DFT results

Task: estimate the CHGNet 0.3.0 (machine-learned potential) result for orthorhombic RePt₂ (space group Cmcm) (remark: doubtful: it relaxed to a cell whose proportions differ from the given one's by over 8%).
Answer: minimum optical phonon frequency ω_min at the Γ point (imaginary modes negative) 67.69 cm-1

Q: What does r2SCAN give for K4Ca4Bi3As (space group I4mm) (remark: doubtful)?
A: The directionally averaged hole effective mass (harmonic mean) is 3.791 mₑ.